{"compound": "wurtzite GaN", "system": "(F_{i}–Al_{Ga}) defect complex", "method": "hybrid DFT (HSE06)", "remark": "Al_Ga–F_i can rearrange into a lower defect; shallow levels aren't counted", "highest charge state in which the defect is stable [e]": 1, "minimum stable defect charge q [e]": -1}